{"compound": "InGeO3", "space_group": "P-31m, No. 162", "method": "LAK", "harmonic average of the effective mass of holes over crystal directions [m₀]": 0.922}
{"compound": "KYO2", "space_group": "P6_3/mmc, No. 194", "method": "DD-r²SCANH", "computed bandgap energy [eV]": 7.07}
{"compound": "Ni2Cu2Al3", "space_group": "I4mm, No. 107", "system": "(001) in-plane biaxial strain of +1.2%", "method": "PET-MAD-S 1.6 (machine-learned potential)", "volume per atom [Å³/atom]": 12.1}
{"compound": "Cu4Al3Sn3", "space_group": "P3m1, No. 156", "method": "MACE-MPA-0 (machine-learned potential)", "volume per atom [Å³/atom]": 18.5}
{"compound": "ZnTe", "space_group": "F-43m", "method": "r2SCAN", "computed bandgap energy [eV]": 1.80, "experimental value": "band gap = 2.26 eV (bulk)"}
{"compound": "LaTiO3", "space_group": "P3m1, No. 156", "method": "PBEsol", "ΔEf [eV per atom]": -2.98}
{"compound": "In7NSb6", "space_group": "R3m, No. 160", "method": "r2SCAN", "ΔEf [eV per atom]": -0.05}
{"compound": "TiSnS2Se2", "space_group": "Cm, No. 8", "method": "HSE06+D3(BJ)", "ΔEf [eV per atom]": -0.90}
{"compound": "TaTi2Se6", "space_group": "C2/m, No. 12", "method": "rVV10", "volume per atom [Å³/atom]": 23.2}
{"compound": "AgAl2S4", "space_group": "P-42m, No. 111", "system": "(001) in-plane biaxial strain of +0.5%", "method": "N12", "computed bandgap energy [eV]": 0.00}
{"compound": "Hg5Cd2Te7", "space_group": "R-3m, No. 166", "method": "PET-OMat-S (machine-learned potential)", "remark": "without LO-TO splitting", "maximum zone-center phonon frequency (no LO-TO splitting) [cm⁻¹]": 103}
{"compound": "MoB", "space_group": "I4_1/amd, No. 141", "system": "+3% [001] uniaxial strain", "method": "PBEsol", "density of states N(E) averaged over approximately EF ± 0.2 eV [states/eV per atom]": 0.346, "ΔE vs. the undeformed cell [meV/atom]": 12.82, "uniaxial stress (+ tensile, − compressive) [GPa]": 12.99}
{"compound": "Y2Ag5Si2", "space_group": "P4/mmm, No. 123", "method": "SevenNet-l3i5 (machine-learned potential)", "incompressibility [GPa]": 83}
{"compound": "Na4K2I5Cl", "space_group": "C2/m, No. 12", "method": "HSE06", "electron effective mass m* [m₀]": 0.32}
{"compound": "MnZr3O", "space_group": "Cmcm, No. 63", "method": "PET-MAD-S 1.6 (machine-learned potential)", "incompressibility [GPa]": 143}
{"compound": "Ta3Si4Ge2", "space_group": "C2, No. 5", "method": "WC", "density of states N(E) averaged over approximately EF ± 0.2 eV [states/eV per atom]": 0.365}